* MgHfAs2 (R-3m), (11-20) surface, 5.7 Å film: GGA-PBEsol density of states within about 0.2 eV of the Fermi level 0.518 states/eV per atom
* tetragonal Al5RhCa (P4/mmm, no. 123), gallium substitutional on aluminum (GaAl) (12-fold site), 1 of 20 replaced: HSE06 hybrid DFT substitution energy -0.20 eV
* Cs2LiCoC6N6 (Fm-3m), neutral C interstitial, 32-atom cell: revTPSS net spin moment of the cell 2 μB, largest spin moment on one atom 0.916 μB
* monoclinic Ni10Mg2AsP3 (C2, no. 5): HSE06 hybrid DFT computed band gap 0.00 eV